formula, symmetry, system, method, result, measured
PtSeTe, P3m1, -, GGA-PBE, volume per atom 23.3 A^3/atom, -
GeSb2Se2Te2, R3m, "sheet, 2 layers", rVV10, cleaving energy 0.68 J m-2, -
In2GaAsSb2, P3m1, "(11-20) surface, 4.5 Å film", GGA-PBE, specific surface energy 0.31 J m-2, -
cubic La₃Mg, #221, -, GGA-PBEsol, lattice parameter a 5.031 Å; ρ 5.750 g/cm3; average nearest-neighbour interatomic distance 3.558 Å; shortest interatomic contact 3.558 Å, -
hexagonal Mn3Sn, P63/mmc, "Ga substituting for Sn, 1 in 6", GGA-PBEsol, DOS near EF (about ±0.4 eV) 1.342 states/eV per atom; spin polarization P close to the Fermi level 31.32 %; total spin magnetic moment of the cell 29.54 μ_B; maximum site-projected spin moment 1.681 μ_B, -
tetragonal Pt₂Si₂Y, #129, -, GGA-PBE, volume per atom 17.5 A^3/atom, -
fluorite-type nickel disilicide(111) surface, -, 12.6 Å film, r2SCAN meta-GGA, work function Φ 4.70 eV, NiSi2 (Fm-3m): work function 5.03 eV
hexagonal Cu₄Ge₂Hf₃, #189, "neutral Cu monovacancy (9-fold site), 27-atom cell", DFT-LDA, average outward displacement of the defect's nearest neighbors -0.092 Å; largest displacement of a host atom 0.260 Å, -